Task: estimate the r2SCAN result for Hf4VBi2 (space group I4/mcm).
Answer: unscreened plasma frequency 2.13 eV, r.m.s. Fermi speed 2.26 ×10⁵ m/s, ρλ 28.8 ×10⁻¹⁶ Ω m², smallest principal plasma frequency 1.38 eV, maximum plasma energy ħω_p 3.13 eV and product of bulk resistivity and mean free path (ρ_0λ) along the optimal axis 12.8 ×10⁻¹⁶ Ω m²

Q: What does r2SCAN give for La3Ir2Al4 (space group C2/m)?
A: The unscreened plasma frequency is 2.46 eV, the r.m.s. Fermi speed is 2.91 ×10⁵ m/s, the ρλ is 25.6 ×10⁻¹⁶ Ω m², the smallest principal plasma frequency is 2.14 eV, the maximum plasma energy ħω_p is 2.80 eV and the product of bulk resistivity and mean free path (ρ_0λ) along the optimal axis is 22.2 ×10⁻¹⁶ Ω m².

Q: What does r²SCAN+rVV10 give for PtBi5 (space group Cm)?
A: The unscreened plasma frequency is 3.88 eV, the r.m.s. Fermi speed is 7.02 ×10⁵ m/s, the ρλ is 23.9 ×10⁻¹⁶ Ω m², the smallest principal plasma frequency is 3.03 eV, the maximum plasma energy ħω_p is 4.88 eV and the product of bulk resistivity and mean free path (ρ_0λ) along the optimal axis is 15.6 ×10⁻¹⁶ Ω m².

Task: estimate the r2SCAN result for SrZn3Ga2 (space group C2/m).
Answer: unscreened plasma frequency 4.35 eV, r.m.s. Fermi speed 6.61 ×10⁵ m/s, ρλ 18.3 ×10⁻¹⁶ Ω m², smallest principal plasma frequency 3.61 eV, maximum plasma energy ħω_p 5.39 eV and product of bulk resistivity and mean free path (ρ_0λ) along the optimal axis 12.7 ×10⁻¹⁶ Ω m²

Q: What does r2SCAN give for Fe2MoSi (space group P4/mmm)?
A: The unscreened plasma frequency is 3.64 eV, the r.m.s. Fermi speed is 5.04 ×10⁵ m/s, the ρλ is 19.2 ×10⁻¹⁶ Ω m², the smallest principal plasma frequency is 2.78 eV, the maximum plasma energy ħω_p is 4.00 eV and the product of bulk resistivity and mean free path (ρ_0λ) along the optimal axis is 16.0 ×10⁻¹⁶ Ω m².

Task: estimate the r2SCAN result for CoPd6Au (space group P4/mmm).
Answer: unscreened plasma frequency 5.52 eV, r.m.s. Fermi speed 4.05 ×10⁵ m/s, ρλ 8.80 ×10⁻¹⁶ Ω m², smallest principal plasma frequency 5.15 eV, maximum plasma energy ħω_p 5.69 eV and product of bulk resistivity and mean free path (ρ_0λ) along the optimal axis 8.13 ×10⁻¹⁶ Ω m²

Q: What does r²SCAN+rVV10 give for In4Bi3 (space group R-3)?
A: The unscreened plasma frequency is 4.35 eV, the r.m.s. Fermi speed is 7.09 ×10⁵ m/s, the ρλ is 19.7 ×10⁻¹⁶ Ω m², the smallest principal plasma frequency is 3.46 eV, the maximum plasma energy ħω_p is 4.73 eV and the product of bulk resistivity and mean free path (ρ_0λ) along the optimal axis is 17.2 ×10⁻¹⁶ Ω m².

Q: What does r2SCAN give for CaYAg6 (space group Pm-3)?
A: The unscreened plasma frequency is 4.02 eV, the r.m.s. Fermi speed is 4.60 ×10⁵ m/s and the ρλ is 16.0 ×10⁻¹⁶ Ω m².

Q: What does r2SCAN give for YMgAgIn (space group F-43m)?
A: The unscreened plasma frequency is 5.20 eV, the r.m.s. Fermi speed is 8.64 ×10⁵ m/s and the ρλ is 15.8 ×10⁻¹⁶ Ω m².

Task: estimate the r2SCAN result for Fe9Ir3B4 (space group Pm).
Answer: unscreened plasma frequency 2.70 eV, r.m.s. Fermi speed 2.45 ×10⁵ m/s, ρλ 20.1 ×10⁻¹⁶ Ω m², smallest principal plasma frequency 2.55 eV, maximum plasma energy ħω_p 2.95 eV and product of bulk resistivity and mean free path (ρ_0λ) along the optimal axis 17.6 ×10⁻¹⁶ Ω m²

Q: What does r2SCAN give for WPd12Al3 (space group P4/mmm)?
A: The unscreened plasma frequency is 2.87 eV, the r.m.s. Fermi speed is 3.15 ×10⁵ m/s, the ρλ is 22.2 ×10⁻¹⁶ Ω m², the smallest principal plasma frequency is 1.82 eV, the maximum plasma energy ħω_p is 3.27 eV and the product of bulk resistivity and mean free path (ρ_0λ) along the optimal axis is 17.7 ×10⁻¹⁶ Ω m².

Q: What does r2SCAN give for BaSr3Mg4 (space group P4/mmm)?
A: The unscreened plasma frequency is 3.69 eV, the r.m.s. Fermi speed is 4.82 ×10⁵ m/s, the ρλ is 20.0 ×10⁻¹⁶ Ω m², the smallest principal plasma frequency is 3.09 eV, the maximum plasma energy ħω_p is 3.95 eV and the product of bulk resistivity and mean free path (ρ_0λ) along the optimal axis is 17.1 ×10⁻¹⁶ Ω m².

Q: What does r2SCAN give for FeTi3S6 (space group R-3)?
A: The unscreened plasma frequency is 1.70 eV, the r.m.s. Fermi speed is 2.43 ×10⁵ m/s, the ρλ is 44.7 ×10⁻¹⁶ Ω m², the smallest principal plasma frequency is 1.18 eV, the maximum plasma energy ħω_p is 1.90 eV and the product of bulk resistivity and mean free path (ρ_0λ) along the optimal axis is 37.0 ×10⁻¹⁶ Ω m².

Task: estimate the r2SCAN result for Au6GaGe2 (space group C2/m).
Answer: unscreened plasma frequency 5.82 eV, r.m.s. Fermi speed 8.49 ×10⁵ m/s, ρλ 12.8 ×10⁻¹⁶ Ω m², smallest principal plasma frequency 4.98 eV, maximum plasma energy ħω_p 6.23 eV and product of bulk resistivity and mean free path (ρ_0λ) along the optimal axis 11.1 ×10⁻¹⁶ Ω m²

Q: What does r²SCAN+rVV10 give for AuIn6Bi2 (space group P2/m)?
A: The unscreened plasma frequency is 4.41 eV, the r.m.s. Fermi speed is 7.84 ×10⁵ m/s, the ρλ is 21.3 ×10⁻¹⁶ Ω m², the smallest principal plasma frequency is 3.55 eV, the maximum plasma energy ħω_p is 5.42 eV and the product of bulk resistivity and mean free path (ρ_0λ) along the optimal axis is 15.1 ×10⁻¹⁶ Ω m².

Task: estimate the r2SCAN result for Ti2NiPd (space group Pm).
Answer: unscreened plasma frequency 3.30 eV, r.m.s. Fermi speed 2.64 ×10⁵ m/s, ρλ 13.1 ×10⁻¹⁶ Ω m², smallest principal plasma frequency 2.77 eV, maximum plasma energy ħω_p 4.10 eV and product of bulk resistivity and mean free path (ρ_0λ) along the optimal axis 9.01 ×10⁻¹⁶ Ω m²

Q: What does r2SCAN give for Ni5Pt2Zn2 (space group P-1)?
A: The unscreened plasma frequency is 4.53 eV, the r.m.s. Fermi speed is 3.53 ×10⁵ m/s, the ρλ is 11.6 ×10⁻¹⁶ Ω m², the smallest principal plasma frequency is 4.14 eV, the maximum plasma energy ħω_p is 5.01 eV and the product of bulk resistivity and mean free path (ρ_0λ) along the optimal axis is 10.0 ×10⁻¹⁶ Ω m².

Q: What does r2SCAN give for Y2Ir5B2 (space group R-3m)?
A: The unscreened plasma frequency is 2.09 eV, the r.m.s. Fermi speed is 2.70 ×10⁵ m/s, the ρλ is 33.7 ×10⁻¹⁶ Ω m², the smallest principal plasma frequency is 1.88 eV, the maximum plasma energy ħω_p is 2.46 eV and the product of bulk resistivity and mean free path (ρ_0λ) along the optimal axis is 24.4 ×10⁻¹⁶ Ω m².

Task: estimate the r2SCAN result for ScRhPdGa (space group I-4m2).
Answer: unscreened plasma frequency 4.96 eV, r.m.s. Fermi speed 7.09 ×10⁵ m/s, ρλ 14.6 ×10⁻¹⁶ Ω m², smallest principal plasma frequency 2.60 eV, maximum plasma energy ħω_p 7.76 eV and product of bulk resistivity and mean free path (ρ_0λ) along the optimal axis 6.16 ×10⁻¹⁶ Ω m²

Q: What does r2SCAN give for SmIr2B2 (space group Fddd)?
A: The unscreened plasma frequency is 4.03 eV, the r.m.s. Fermi speed is 4.73 ×10⁵ m/s, the ρλ is 15.7 ×10⁻¹⁶ Ω m², the smallest principal plasma frequency is 3.42 eV, the maximum plasma energy ħω_p is 4.97 eV and the product of bulk resistivity and mean free path (ρ_0λ) along the optimal axis is 10.8 ×10⁻¹⁶ Ω m².

Q: What does r2SCAN give for AuSb2P (space group Cm)?
A: The unscreened plasma frequency is 6.81 eV, the r.m.s. Fermi speed is 11.7 ×10⁵ m/s, the ρλ is 12.8 ×10⁻¹⁶ Ω m², the smallest principal plasma frequency is 5.95 eV, the maximum plasma energy ħω_p is 7.83 eV and the product of bulk resistivity and mean free path (ρ_0λ) along the optimal axis is 9.65 ×10⁻¹⁶ Ω m².

Task: estimate the r2SCAN result for Mn2PtAl (space group I-4m2).
Answer: unscreened plasma frequency 2.01 eV, r.m.s. Fermi speed 2.22 ×10⁵ m/s, ρλ 29.7 ×10⁻¹⁶ Ω m², smallest principal plasma frequency 2.00 eV, maximum plasma energy ħω_p 2.01 eV and product of bulk resistivity and mean free path (ρ_0λ) along the optimal axis 28.5 ×10⁻¹⁶ Ω m²

Task: estimate the r²SCAN+rVV10 result for Y8Sn3Te4Se (space group R-3m).
Answer: unscreened plasma frequency 3.31 eV, r.m.s. Fermi speed 6.86 ×10⁵ m/s, ρλ 31.0 ×10⁻¹⁶ Ω m², smallest principal plasma frequency 3.26 eV, maximum plasma energy ħω_p 3.33 eV and product of bulk resistivity and mean free path (ρ_0λ) along the optimal axis 30.6 ×10⁻¹⁶ Ω m²

Q: What does r2SCAN give for Y2In2Al (space group C2/m)?
A: The unscreened plasma frequency is 2.92 eV, the r.m.s. Fermi speed is 3.64 ×10⁵ m/s, the ρλ is 22.4 ×10⁻¹⁶ Ω m², the smallest principal plasma frequency is 2.51 eV, the maximum plasma energy ħω_p is 3.38 eV and the product of bulk resistivity and mean free path (ρ_0λ) along the optimal axis is 16.7 ×10⁻¹⁶ Ω m².